Calculated properties

| Formula | Space group | System | Functional | Result | observed |
|---|---|---|---|---|---|
| Hf3TaC4 | Pm-3m | - | PET-OMAD-S (machine-learned potential) | Hill-averaged shear modulus G_H 171.6 GPa; Hill-averaged Young's modulus 420.1 GPa; maximum zone-centre vibrational frequency of the computational cell 593.0 cm-1; energy relative to the composition-weighted average of TaC and HfC in their Fm-3m forms -36.41 meV per atom; ν (Hill average) 0.224; v_L (polycrystal) 6.003 km s⁻¹ | - |
| SrZn2As2 | P-3m1 | - | PBEsol | Hill-averaged shear modulus G_H 30.74 GPa; Hill-averaged Young's modulus 79.00 GPa; elastic stiffness constant C11 121.8 GPa; elastic stiffness constant C12 34.12 GPa; elastic stiffness constant C13 33.07 GPa | - |
| SrCu2Se2 | I4/mmm | - | LDA | Hill-averaged shear modulus G_H 25.45 GPa; Hill-averaged Young's modulus 68.66 GPa; elastic stiffness constant C11 139.9 GPa; elastic stiffness constant C12 30.71 GPa; elastic stiffness constant C13 53.20 GPa | - |
| YCo2Si2 | I4/mmm | - | PET-OMAD-S (machine-learned potential) | Hill-averaged shear modulus G_H 99.35 GPa; Hill-averaged Young's modulus 243.7 GPa; elastic stiffness constant C11 260.3 GPa; elastic stiffness constant C12 100.5 GPa; elastic stiffness constant C13 94.24 GPa; elastic stiffness constant C33 240.4 GPa | - |
| Cu3AgI4 | P-43m | - | PBEsol | Hill-averaged shear modulus G_H 12.76 GPa; Hill-averaged Young's modulus 34.96 GPa; maximum zone-centre vibrational frequency of the computational cell 151.0 cm-1; energy relative to the composition-weighted average of CuI and AgI in their F-43m forms 10.00 meV per atom; ν (Hill average) 0.370; v_L (polycrystal) 3.215 km s⁻¹ | - |
| B1 RbBr | - | - | PBE | Hill-averaged shear modulus G_H 6.32 GPa; Hill-averaged Young's modulus 16.10 GPa; elastic stiffness constant C11 27.02 GPa; elastic stiffness constant C12 4.28 GPa; elastic stiffness constant C44 4.17 GPa; maximum zone-centre vibrational frequency of the computational cell 81.42 cm-1 | shear modulus 6.35 GPa (rock salt, single crystal, 300 K, Hill average of measured single-crystal constants, ultrasonic pulse), Young's modulus 16.71 GPa (NaCl structure, polycrystal, 298 K, Voigt-Reuss-Hill average of single-crystal constants, from single-crystal elastic constants), C11 31.51 GPa (300 K), C12 5 GPa (295 K), C44 3.8 GPa (NaCl type, single crystal, 298 K) |
| ordered Cd0.25Hg0.75Se | P-43m | - | PBEsol | Hill-averaged shear modulus G_H 14.28 GPa; Hill-averaged Young's modulus 39.24 GPa; maximum zone-centre vibrational frequency of the computational cell 177.0 cm-1; energy relative to the composition-weighted average of HgSe and CdSe in their F-43m forms 3.278 meV per atom; ν (Hill average) 0.373; v_L (polycrystal) 3.084 km s⁻¹ | - |
| Ti2WRu3 | P4/mmm | - | PET-OMat-S (machine-learned potential) | Hill-averaged shear modulus G_H 107.2 GPa; Hill-averaged Young's modulus 279.4 GPa; elastic stiffness constant C11 401.3 GPa; elastic stiffness constant C12 137.8 GPa; elastic stiffness constant C13 171.5 GPa; elastic stiffness constant C33 355.9 GPa | - |
| CuScO2 | R-3m | on the lattice of CuGaO2 | BLYP | Hill-averaged shear modulus G_H 42.72 GPa; Hill-averaged Young's modulus 119.3 GPa; elastic stiffness constant C11 269.7 GPa; elastic stiffness constant C12 113.4 GPa; elastic stiffness constant C13 136.7 GPa | - |
| OsAl2 | I4/mmm | - | PBEsol | Hill-averaged shear modulus G_H 150.5 GPa; Hill-averaged Young's modulus 361.1 GPa; elastic stiffness constant C11 345.3 GPa; elastic stiffness constant C12 134.5 GPa; elastic stiffness constant C13 122.6 GPa | - |
| ordered Si0.5Ge0.5 | Pmma | - | PBEsol | Hill-averaged shear modulus G_H 56.06 GPa; Hill-averaged Young's modulus 136.7 GPa; ν (Hill average) 0.220; hardness (Vickers, empirical estimate) 8.466 GPa; v_L (polycrystal) 6.300 km s⁻¹ | - |
| wurtzite CdTe | P6_3mc | at 3 GPa | PBEsol | Hill-averaged shear modulus G_H 11.91 GPa; Hill-averaged Young's modulus 33.33 GPa; elastic stiffness constant C11 71.57 GPa; elastic stiffness constant C12 49.51 GPa; elastic stiffness constant C13 42.47 GPa | CdTe (F-43m) at ambient pressure: shear modulus 14.2 GPa; CdTe (zincblende, F-43m) at ambient pressure: Young's modulus 37 GPa |
| TiAgAl | I4mm | - | MACE-MPA-0 (machine-learned potential) | Hill-averaged shear modulus G_H 53.74 GPa; Hill-averaged Young's modulus 139.6 GPa; elastic stiffness constant C11 186.1 GPa; elastic stiffness constant C12 69.85 GPa; elastic stiffness constant C13 97.49 GPa; elastic stiffness constant C33 140.6 GPa | - |
| HfTaNb2C4 | P4/mmm | - | MACE-MPA-0 (machine-learned potential) | Hill-averaged shear modulus G_H 205.1 GPa; Hill-averaged Young's modulus 509.2 GPa; elastic stiffness constant C11 677.4 GPa; elastic stiffness constant C12 156.6 GPa; elastic stiffness constant C13 154.3 GPa; elastic stiffness constant C33 666.4 GPa | - |
| rock-salt RbI | - | - | PET-OMAD-S (machine-learned potential) | Hill-averaged shear modulus G_H 4.97 GPa; Hill-averaged Young's modulus 12.95 GPa; elastic stiffness constant C11 25.89 GPa; elastic stiffness constant C12 3.56 GPa; elastic stiffness constant C44 2.68 GPa; maximum zone-centre vibrational frequency of the computational cell 73.49 cm-1 | shear modulus 5 GPa, Young's modulus 13 GPa (polycrystal, 298 K), C11 25.6 GPa (rock-salt, single crystal, 300 K), C12 3.7 GPa (295 K), C44 2.9 GPa (rocksalt, low-temperature limit) |
| Si2N2O | Cmc21 | at 8 GPa | PET-OMAD-S (machine-learned potential) | Hill-averaged shear modulus G_H 90.86 GPa; Hill-averaged Young's modulus 198.7 GPa; ν (Hill average) 0.093; v_L (polycrystal) 8.213 km s⁻¹; transverse sound velocity v_t of the polycrystalline aggregate 5.500 km s⁻¹; Θ_D (elastic) 802.5 K | Si2N2O (Cmc21) at ambient pressure: shear modulus 100 GPa (ceramic, 99.6% dense), Young's modulus 220 GPa (ceramic, hot-pressed), Poisson's ratio 0.2 (ceramic, hot-pressed) |